{"compound": "hexagonal TaB2", "space_group": "P6/mmm", "system": "chlorine interstitial, most stable site, Cl next to 1 B", "method": "r²SCAN", "remark": "the real crystal is probably full of vacancies, unlike this ideal one", "nearest Cl–B separation [angstrom]": 1.72, "distance between the Cl atom and the closest B site of the perfect lattice [angstrom]": 1.14}